{"formula": "Ag", "case": "(0001) film, about 10 Å thick, with Au for the outermost Ag", "xc": "r2SCAN", "work function [eV]": 5.0}
{"formula": "(10-10)-oriented trigonal C1 N2 Ti3 surface", "sg": "P-3m1", "case": "film thickness 10.5 Å", "xc": "PBE", "density of states within about 0.2 eV of the Fermi level [states/eV per atom]": 0.397}
{"formula": "ZrTa5C6", "sg": "C2/m", "case": "(100) surface, 9.6 Å film", "xc": "PBE", "work function [eV]": 4.1}
{"formula": "tetragonal LiPbN (lithium lead nitride)", "sg": "P42/mmc", "xc": "vdW-DF-C09", "density of states within about 0.4 eV of the Fermi level [states/eV per atom]": 0.249}
{"formula": "rhombohedral HfMoFe2Sb2 (hafnium molybdenum iron antimonide)", "sg": "R3m", "case": "(11-20) facet, film thickness 6.3 Å", "xc": "RPBE+U", "remark": "doubtful: it includes the strain energy of another functional's geometry", "surface energy [J/m2]": 1.7}
{"formula": "Ga2AlN3", "sg": "P3m1", "case": "(11-20) surface, 4.7 Å film", "xc": "SevenNet-l3i5+D3(BJ) (machine-learned potential)", "surface energy [J/m2]": 2.3}
{"formula": "trigonal S", "sg": "P3121", "case": "neutral O in an interstitial position, cell size N_atoms = 24", "xc": "HSE06@PBE", "calculated widest gap near the Fermi level [eV]": 2.917, "calculated gap between filled and empty levels [eV]": 2.917, "experiment": "undoped S (Fddd): band gap = 2.6 eV (300 K)"}
{"formula": "Ti3MoN2", "sg": "Imm2", "case": "(100) surface, 4.2 Å film", "xc": "PBEsol", "density of states within about 0.2 eV of the Fermi level [states/eV per atom]": 0.840}